Calculated properties

| Formula | Space group | System | Functional | Electron affinity χ [eV] |
|---|---|---|---|---|
| Hf2 S4 Te2 Zr1 | C2/m | ultrathin sheet, 1 layer | optB88-vdW | 5.16 |